formula  space group  case  theory  lowest zone-centre optic mode frequency (negative when imaginary) [1/cm]
trigonal ordered Hg0.25Zn0.75S0.75Se0.25  P3m1, No. 156  -  PBEsol  28.63
FeS  -  2D form  PBE  248.0
scheelite-type KTcO4  -  under 3 GPa pressure  PBE  73.63
hexagonal ordered W0.5Mo0.5SSe  P-6m2, No. 187  -  r²SCAN+rVV10  24.75
tetragonal ordered Sn0.5Si0.5O2  I41md, No. 109  -  MACE-MPA-0+D3(BJ) (machine-learned potential)  121.3
FeTe  -  2D form  SevenNet-0 (machine-learned potential)  68.08
monoclinic Na2CoHfO4  C2/m, No. 12  -  PET-OMat-S (machine-learned potential)  114.7
trigonal BaMg2Bi2  P-3m1, No. 164  biaxially strained by +3% in the (0001) plane, cell otherwise fixed  PBE  45.76
hexagonal Nb2SiAs  P63/mmc, No. 194  -  MACE-MPA-0 (machine-learned potential)  103.7
hexagonal LiNbO2  P63/mmc, No. 194  +0.5% equibiaxial strain in (0001)  MACE-MPA-0 (machine-learned potential)  62.21
trigonal Cu2InScO4  P-3m1, No. 164  in the unit cell of Cu2InAlO4  r2SCAN  27.12
MoS2  -  2D form, biaxially strained in plane by +2%  MACE-MPA-0+D3(BJ) (machine-learned potential)  247.6